{"formula": "gaseous TaCl4(OiPr)", "case": "name: tetrachloro(isopropoxo)tantalum", "xc": "PBE0-D3(BJ)//ωB97X-D3(BJ)", "remark": "not checked against measurements", "vertical ionization energy [eV]": 10.27, "adiabatic ionization energy [eV]": 9.46, "vertical electron affinity [eV]": 1.72, "adiabatic electron affinity [eV]": 1.99, "anion vertical detachment energy [eV]": 2.32}
{"formula": "gaseous Si(NiPr2)", "case": "name: (diisopropylamido)silicon", "xc": "B2GP-PLYP-D3(BJ)//ωB97X-D3(BJ)", "remark": "not checked against measurements", "vertical ionization energy [eV]": 6.13, "adiabatic ionization energy [eV]": 5.82}
{"formula": "gaseous CoClBr2", "case": "name: dibromochlorocobalt", "xc": "r2SCAN-D4//ωB97X-D3(BJ)", "remark": "not checked against measurements", "vertical ionization energy [eV]": 10.34, "adiabatic ionization energy (the cation is rearranged) [eV]": 10.52, "adiabatic electron affinity [eV]": 3.74}
{"formula": "gaseous W(NH2)3", "case": "name: triamidotungsten", "xc": "ωB97M-V//ωB97X-D3(BJ)", "remark": "not checked against measurements", "vertical ionization energy [eV]": 7.33, "vertical electron affinity [eV]": 0.27, "adiabatic electron affinity [eV]": 0.32, "anion vertical detachment energy [eV]": 0.30}
{"formula": "gaseous PbS2", "case": "name: lead disulfide", "xc": "CCSD(T)//ωB97X-D3(BJ)", "remark": "not checked against measurements", "vertical ionization energy [eV]": 9.43, "adiabatic ionization energy [eV]": 9.43, "vertical electron affinity [eV]": 1.18, "adiabatic electron affinity [eV]": 2.40, "anion vertical detachment energy [eV]": 3.19}
{"formula": "gaseous FeI", "case": "name: iron monoiodide", "xc": "CCSD(T)//ωB97X-D3(BJ)", "remark": "not checked against measurements; a ground state's spin is unsure", "vertical ionization energy [eV]": 7.76, "adiabatic ionization energy [eV]": 7.68, "adiabatic electron affinity [eV]": 1.77}
{"formula": "gaseous AlMe(PH3)", "case": "name: methyl(phosphine)aluminium", "xc": "B2GP-PLYP-D3(BJ)//ωB97X-D3(BJ)", "remark": "not checked against measurements", "vertical ionization energy [eV]": 7.02, "adiabatic ionization energy [eV]": 6.53}
{"formula": "gaseous CF3CHF", "case": "name: 1,2,2,2-tetrafluoroethyl radical", "xc": "B2GP-PLYP-D3(BJ)//ωB97X-D3(BJ)", "remark": "not checked against measurements", "vertical ionization energy [eV]": 10.37, "vertical electron affinity [eV]": 0.57, "anion vertical detachment energy [eV]": 2.29}
{"formula": "gaseous Mn(CO)5", "case": "name: pentacarbonylmanganese", "xc": "ωB97M-V//ωB97X-D3(BJ)", "remark": "not checked against measurements; far from the other functionals", "vertical ionization energy [eV]": 7.48}
{"formula": "gaseous BOBr", "case": "name: bromooxoboron", "xc": "r2SCAN-D4//ωB97X-D3(BJ)", "remark": "not checked against measurements", "vertical ionization energy [eV]": 11.83, "adiabatic ionization energy [eV]": 11.75, "adiabatic electron affinity [eV]": 0.60, "anion vertical detachment energy [eV]": 2.34}
{"formula": "gaseous LaCl3(NH3)", "case": "name: amminetrichlorolanthanum", "xc": "r2SCAN-D4//ωB97X-D3(BJ)", "remark": "not checked against measurements", "vertical ionization energy [eV]": 9.87, "adiabatic ionization energy [eV]": 9.53, "vertical electron affinity [eV]": 0.48, "adiabatic electron affinity [eV]": 0.77, "anion vertical detachment energy [eV]": 1.26}
{"formula": "gaseous Ta(SH)3", "case": "name: tris(sulfanyl)tantalum", "xc": "B2GP-PLYP-D3(BJ)//ωB97X-D3(BJ)", "remark": "not checked against measurements; a ground state's spin is unsure; the neutral has a lower form", "vertical ionization energy [eV]": 7.75, "adiabatic ionization energy [eV]": 7.02, "vertical electron affinity [eV]": 1.04, "adiabatic electron affinity (the anion is rearranged) [eV]": 3.37}
{"formula": "gaseous Pt(CO)", "case": "name: carbonylplatinum", "xc": "B2GP-PLYP-D3(BJ)//ωB97X-D3(BJ)", "remark": "not checked against measurements", "vertical ionization energy [eV]": 9.39, "vertical electron affinity [eV]": 1.13, "adiabatic electron affinity [eV]": 1.20, "anion vertical detachment energy [eV]": 1.20}
{"formula": "gaseous TiCl2(OMe)2", "case": "name: dichlorodimethoxotitanium", "xc": "B2GP-PLYP-D3(BJ)//ωB97X-D3(BJ)", "remark": "not checked against measurements", "vertical ionization energy [eV]": 10.79, "adiabatic ionization energy [eV]": 10.01, "vertical electron affinity [eV]": 0.59, "adiabatic electron affinity [eV]": 1.42, "anion vertical detachment energy [eV]": 2.03}
{"formula": "gaseous Cu(NHMe)", "case": "name: (methylamido)copper", "xc": "B2GP-PLYP-D3(BJ)//ωB97X-D3(BJ)", "remark": "not checked against measurements", "vertical ionization energy [eV]": 7.63, "adiabatic ionization energy [eV]": 7.23, "vertical electron affinity [eV]": 0.64, "adiabatic electron affinity [eV]": 0.68, "anion vertical detachment energy [eV]": 0.75}
{"formula": "gaseous BCl3(py)", "case": "name: trichloro(pyridine)boron", "xc": "B2GP-PLYP-D3(BJ)//ωB97X-D3(BJ)", "remark": "not checked against measurements", "vertical ionization energy [eV]": 9.98, "adiabatic ionization energy [eV]": 9.41, "vertical electron affinity [eV]": 0.80, "adiabatic electron affinity [eV]": 1.22, "anion vertical detachment energy [eV]": 1.45}